LiNZn (space group P4_2/mmc) / PET-MAD-S 1.6 (machine-learned potential) / energy relative to the F-43m order: 98.29 meV/atom
CuLiS (space group P4/nmm) / PET-OMat-S (machine-learned potential) / energy relative to the F-43m order: 33.04 meV/atom